TlSbTeO6 (P312) by DFT-PBEsol => electron effective mass 0.36 m₀
KRhS2 (No. 166) by BLYP => electron effective mass 0.41 m₀